1. polar orthorhombic (Pca21) Hf0.5Zr0.5O2 with Ga on 6.25% of the cation sites and compensating vacancies on 1.56% of the O sites, (001) film at 0% biaxial strain, one quasi-random Hf15Zr15Ga2O63 cell, single domain, axis 1 the long one and 3 along the polarization as counted from fluorite: r2SCAN+rVV10 (remark: not checked against measurements) piezoelectric constant d33,f of a clamped film (along its normal) -3.11 pm/V
2. wurtzite AlN with Sc on 33.3% of the cation sites, (0001) film at -1% biaxial strain, one quasi-random Al32Sc16N48 cell, single domain: DFT-LDA (remark: not checked against measurements) piezoelectric constant d33,f of a clamped film (along its normal) 11.32 pm/V
3. w-AlN:Sc with Sc at 27.1% of cation sites, (0001) film at 0% biaxial strain, one quasi-random Al35Sc13N48 cell, single domain: r²SCAN (remark: not checked against measurements) piezoelectric constant d33,f of a clamped film (along its normal) 8.86 pm/V
4. w-AlN:In with In at 16.7% of cation sites, (0001) film at 0% biaxial strain, one quasi-random Al40In8N48 cell, single domain: GGA-PBEsol (remark: the same calculation in r2SCAN+rVV10 missed its lab check) piezoelectric constant d33,f of a clamped film (along its normal) 4.15 pm/V
5. substoichiometric polar Pca2_1 Hf0.5Zr0.5O2 with uncompensated oxygen vacancies occupying 1.56% of the O sublattice, (111) film at 0% biaxial strain, one quasi-random Hf16Zr16O63 cell, single domain, axis 1 the long one and 3 along the polarization as counted from fluorite: GGA-PBEsol (remark: not checked against measurements) piezoelectric constant d33,f of a clamped film (along its normal) -2.31 pm/V
6. polar orthorhombic (Pca21) HfO2 with Al on 6.25% of the cation sites and compensating vacancies on 1.56% of the O sites, (001) film at -2% biaxial strain, one quasi-random Hf30Al2O63 cell, single domain, axis 1 the long one and 3 along the polarization as counted from fluorite: r²SCAN (remark: not checked against measurements) piezoelectric constant d33,f of a clamped film (along its normal) -1.49 pm/V
7. polar orthorhombic (Pca21) HfO2 with Mg on 3.12% of the cation sites and compensating vacancies on 1.56% of the O sites, (001) film at +3% biaxial strain, one quasi-random Hf31MgO63 cell, single domain, axis 1 the long one and 3 along the polarization as counted from fluorite: DFT-LDA (remark: not checked against measurements) piezoelectric constant d33,f of a clamped film (along its normal) -6.66 pm/V
8. polar o-ZrO2 with 6.25% of the cations replaced by Si, (001) film at -1% biaxial strain, one quasi-random Zr30Si2O64 cell, single domain, axis 1 the long one and 3 along the polarization as counted from fluorite: DFT-LDA (remark: not checked against measurements) piezoelectric constant d33,f of a clamped film (along its normal) -3.69 pm/V
9. polar orthorhombic (Pca21) ZrO2 with La on 6.25% of the cation sites and compensating vacancies on 1.56% of the O sites, (001) film at +1% biaxial strain, one quasi-random Zr30La2O63 cell, single domain, axis 1 the long one and 3 along the polarization as counted from fluorite: r2SCAN+rVV10 (remark: not checked against measurements) piezoelectric constant d33,f of a clamped film (along its normal) -5.89 pm/V
10. Hf0.5Zr0.5O2 in space group Pca2₁ (No. 29), (101) film at -2% biaxial strain, one quasi-random Hf16Zr16O64 cell, single domain, axis 1 the long one and 3 along the polarization as counted from fluorite: r²SCAN (remark: not checked against measurements) piezoelectric constant d33,f of a clamped film (along its normal) -6.26 pm/V
11. polar orthorhombic (Pca21) Hf0.5Zr0.5O2 with Sn on 18.8% of the cation sites, stress-free, one quasi-random Hf13Zr13Sn6O64 cell, single domain, axis 1 the long one and 3 along the polarization as counted from fluorite: GGA-PBEsol (remark: not checked against measurements) piezoelectric constant d33,f of a clamped film (along c) -7.28 pm/V
12. polar orthorhombic (Pca21) HfO2 with Be on 3.12% of the cation sites and compensating vacancies on 1.56% of the O sites, (111) film at +2% biaxial strain, one quasi-random Hf31BeO63 cell, single domain, axis 1 the long one and 3 along the polarization as counted from fluorite: r2SCAN+rVV10 (remark: not checked against measurements) piezoelectric constant d33,f of a clamped film (along its normal) 0.00 pm/V
13. Pca2_1 Hf0.5Zr0.5O2:W with 12.5% W and 6.25% charge-compensating vacancies, both on the cation sublattice, stress-free, one quasi-random Zr14Hf12W4O64 cell, single domain, axis 1 the long one and 3 along the polarization as counted from fluorite: GGA-PBEsol (remark: not checked against measurements; the polar phase is strongly distorted; functionals disagree widely) piezoelectric constant d33,f of a clamped film (along c) -3.31 pm/V
14. w-GaN:Sc with Sc at 16.7% of cation sites, (0001) film at +2% biaxial strain, one quasi-random Ga40Sc8N48 cell, single domain: r²SCAN (remark: the same calculation in r2SCAN+rVV10 missed its lab check) piezoelectric constant d33,f of a clamped film (along its normal) 5.94 pm/V
15. w-AlN:B with B at 8.33% of cation sites, (0001) film at +2% biaxial strain, one quasi-random Al44B4N48 cell, single domain: r2SCAN+rVV10 (remark: this method missed its lab check) piezoelectric constant d33,f of a clamped film (along its normal) 5.55 pm/V
16. polar orthorhombic (Pca21) HfO2 with La on 6.25% of the cation sites and compensating vacancies on 1.56% of the O sites, (001) film at +1% biaxial strain, one quasi-random Hf30La2O63 cell, single domain, axis 1 the long one and 3 along the polarization as counted from fluorite: DFT-LDA (remark: not checked against measurements) piezoelectric constant d33,f of a clamped film (along its normal) -5.01 pm/V
17. w-AlN:Sc with Sc at 41.7% of cation sites, (0001) film at -2% biaxial strain, one quasi-random Al28Sc20N48 cell, single domain: GGA-PBEsol (remark: not checked against measurements) piezoelectric constant d33,f of a clamped film (along its normal) 10.81 pm/V
18. w-Al0.67Sc0.33N:Y with Y at 16.7% of cation sites, (0001) film at +3% biaxial strain, one quasi-random Al24Sc16Y8N48 cell, single domain: GGA-PBEsol (remark: the same calculation in r2SCAN+rVV10 missed its lab check) piezoelectric constant d33,f of a clamped film (along its normal) 26.71 pm/V
19. polar orthorhombic (Pca21) HfO2 with Sc on 6.25% of the cation sites and compensating vacancies on 1.56% of the O sites, (001) film at +2% biaxial strain, one quasi-random Hf30Sc2O63 cell, single domain, axis 1 the long one and 3 along the polarization as counted from fluorite: r2SCAN+rVV10 (remark: not checked against measurements) piezoelectric constant d33,f of a clamped film (along its normal) -5.10 pm/V
20. w-AlN:B with B at 16.7% of cation sites, (0001) film at +3% biaxial strain, one quasi-random Al40B8N48 cell, single domain: r2SCAN+rVV10 (remark: this method missed its lab check) piezoelectric constant d33,f of a clamped film (along its normal) 6.80 pm/V
21. w-GaN:B with B at 4.17% of cation sites, (0001) film at +2% biaxial strain, one quasi-random Ga46B2N48 cell, single domain: r²SCAN (remark: the same calculation in r2SCAN+rVV10 missed its lab check) piezoelectric constant d33,f of a clamped film (along its normal) 2.51 pm/V
22. P6_3mc GaN, (0001) film at -1% biaxial strain, single domain: GGA-PBEsol (remark: not checked against measurements) piezoelectric constant d33,f of a clamped film (along its normal) 1.61 pm/V
23. w-Al0.75Sc0.25N:Ga with Ga at 16.7% of cation sites, (0001) film at 0% biaxial strain, one quasi-random Al28Sc12Ga8N48 cell, single domain: GGA-PBEsol (remark: the same calculation in r2SCAN+rVV10 missed its lab check) piezoelectric constant d33,f of a clamped film (along its normal) 8.73 pm/V
24. polar o-Hf0.5Zr0.5O2 with 6.25% of the cations replaced by Ti, (111) film at 0% biaxial strain, one quasi-random Hf15Zr15Ti2O64 cell, single domain, axis 1 the long one and 3 along the polarization as counted from fluorite: r2SCAN+rVV10 (remark: not checked against measurements) piezoelectric constant d33,f of a clamped film (along its normal) -2.01 pm/V